Calculated properties

FeMg₂TeO₆ [P1, #1] was studied in r2SCAN+U and HSE06, where its largest shear thickness coupling k2 equals 2.1 %, its largest clamped film e31f equals 0.50 C/m² and its largest harvesting figure equals 2.8 GPa.

gamma-indium monoselenide was studied in r2SCAN+rVV10 and r2SCAN, where its largest shear thickness coupling k2 equals 0.2 %, its largest clamped film e31f equals 0.04 C/m² and its largest harvesting figure equals 0 GPa.

Within r2SCAN+rVV10 and r2SCAN, Sr3LaP3 [P213] is found to have a largest shear thickness coupling k2 of 1.6 %, a largest clamped film e31f of 0.36 C/m² and a largest harvesting figure of 0.62 GPa.

Within r2SCAN+U and HSE06, TiVO3 [R3c] is found to have a largest shear thickness coupling k2 of 18.1 %, a largest clamped film e31f of 1.84 C/m² and a largest harvesting figure of 10.9 GPa.

Within r2SCAN meta-GGA, SrGeO3 [P212121] is found to have a largest shear thickness coupling k2 of 0.5 %, a largest clamped film e31f of 0.17 C/m² and a largest harvesting figure of 0.34 GPa.

Within r2SCAN meta-GGA, Na5Dy4Si4O16F [I-4] is found to have a largest shear thickness coupling k2 of 0.6 %, a largest clamped film e31f of 0.34 C/m² and a largest harvesting figure of 0.98 GPa.

Within r2SCAN+rVV10 and r2SCAN, KF·2H₂O [Pmc2₁, #26] is found to have a largest shear thickness coupling k2 of 3.9 %, a largest clamped film e31f of 0.16 C/m² and a largest harvesting figure of 0.67 GPa.

Ti₃V₂WP₆O₂₄ [R3, #146] was studied in r2SCAN+U and HSE06, where its largest shear thickness coupling k2 equals 0.1 %, its largest clamped film e31f equals 0.10 C/m² and its largest harvesting figure equals 0.13 GPa.

SnAgLa₃Se₇ [P6₃, #173] was studied in r2SCAN+rVV10 and r2SCAN, where its largest shear thickness coupling k2 equals 6.9 %, its largest clamped film e31f equals 0.82 C/m² and its largest harvesting figure equals 4.0 GPa.

Al₄MnZnSe₈ [C2, #5] was studied in r2SCAN and HSE06, where its largest shear thickness coupling k2 equals 0.4 %, its largest clamped film e31f equals 0.11 C/m² and its largest harvesting figure equals 0.18 GPa.

Within r2SCAN+rVV10 and r2SCAN, BiCa₂Ba₂PO [I4mm, #107] is found to have a largest shear thickness coupling k2 of 1.3 %, a largest clamped film e31f of 0.40 C/m² and a largest harvesting figure of 0.93 GPa.

Within r2SCAN+U and HSE06, Bi2FeCrO6 [R3] is found to have a largest shear thickness coupling k2 of 26.7 %, a largest clamped film e31f of 3.68 C/m² and a largest harvesting figure of 21.4 GPa.

Within r2SCAN meta-GGA, ordered Ga₀.₇₅Al₀.₂₅N [Pm, #6] is found to have a largest shear thickness coupling k2 of 2.6 %, a largest clamped film e31f of 0.68 C/m² and a largest harvesting figure of 5.1 GPa.

MgAgAs-type NiLuSb was studied in r2SCAN meta-GGA, where its largest shear thickness coupling k2 equals 0.9 %, its largest clamped film e31f equals 0.37 C/m² and its largest harvesting figure equals 0.78 GPa.

Within r2SCAN meta-GGA, LiSi₂N₃ [Cmc2₁, #36] is found to have a largest shear thickness coupling k2 of 2.3 %, a largest clamped film e31f of 0.63 C/m² and a largest harvesting figure of 4.6 GPa.

Within r2SCAN meta-GGA, Sr₃LaC₂N₄F₅ [Cm, #8] is found to have a largest shear thickness coupling k2 of 9.2 %, a largest clamped film e31f of 0.62 C/m² and a largest harvesting figure of 3.5 GPa.

MgCr2Ge4O12 [C2] was studied in r2SCAN+U and HSE06, where its largest shear thickness coupling k2 equals 3.7 %, its largest clamped film e31f equals 0.57 C/m² and its largest harvesting figure equals 4.4 GPa.

HfZnCu₂S₄ [I4̄2m, #121] was studied in r2SCAN meta-GGA, where its largest shear thickness coupling k2 equals 0.4 %, its largest clamped film e31f equals 0.12 C/m² and its largest harvesting figure equals 0.18 GPa.

Within r2SCAN meta-GGA, CdZnO2 [P-4m2] is found to have a largest shear thickness coupling k2 of 22.1 %, a largest clamped film e31f of 1.28 C/m² and a largest harvesting figure of 15.0 GPa.

Within r2SCAN meta-GGA, ordered In₀.₂₅Al₀.₇₅N [Cm, #8] is found to have a largest shear thickness coupling k2 of 6.4 %, a largest clamped film e31f of 0.89 C/m² and a largest harvesting figure of 8.9 GPa.

AlSiP [R3m, #160] was studied in r2SCAN meta-GGA, where its largest shear thickness coupling k2 equals 0.0 %, its largest clamped film e31f equals 0.04 C/m² and its largest harvesting figure equals 0 GPa.

Ga₅CuS₈ [P4̄2m, #111] was studied in r2SCAN meta-GGA, where its largest shear thickness coupling k2 equals 0.4 %, its largest clamped film e31f equals 0.12 C/m² and its largest harvesting figure equals 0.17 GPa.

Within r2SCAN+U and HSE06, Ti₂MnNiO₆ [R3, #146] is found to have a largest shear thickness coupling k2 of 0.5 %, a largest clamped film e31f of 0.38 C/m² and a largest harvesting figure of 0.74 GPa.

LTB (Li₂B₄O₇) [I4₁cd, #110] was studied in r2SCAN meta-GGA, where its largest shear thickness coupling k2 equals 12.0 %, its largest clamped film e31f equals 0.37 C/m² and its largest harvesting figure equals 2.2 GPa.